transition-state theory with Eckart tunneling on PBE0-D3(BJ)//ωB97X-D3(BJ) gives the gas-phase reaction Ru(dmbd)(CO)2 + C6H5OH → RuH(OC6H5)(dmbd)(CO)2 (second reactant: a molecular model of a phenolic hydroxyl; surface modeled: an oxidised carbon mask, or a resist; dmbd: 2,3-dimethylbutadiene) (remark: not checked against measurements; part of the path wasn't followed, so the barrier may be higher) a log₁₀[k_∞(100 °C)/(cm³ molec⁻¹ s⁻¹)] of -26.8, a log₁₀[k_∞(200 °C)/(cm³ molec⁻¹ s⁻¹)] of -24.6, a log₁₀[k_∞(300 °C)/(cm³ molec⁻¹ s⁻¹)] of -23.2 and a log₁₀[k_∞(400 °C)/(cm³ molec⁻¹ s⁻¹)] of -22.1. r2SCAN on HSE06 geometries gives a defect pair of C at an interstitial site and C at an interstitial site in elemental silicon-I (charge -1, spin 1/2, about Cs symmetry, nucleus: Si with 4 Si at 2.32 to 2.36 Å, 5.12 Å from the atom with the most spin, mean of 2 alike) a spin density integrated over the atom's Voronoi cell of 0.017 electrons.